Simulation summary

crystal & symmetry & case & method & computed maximum bandgap in the neighbourhood of the Fermi energy [eV] & computed electronic gap between occupied and empty levels [eV] \\
\hline
Ga4NPAs2 & Amm2 & neutral As-on-Ga antisite (next to 2 As and 2 P), 32-atom cell & r²SCAN & 0.359 & 0.359 \\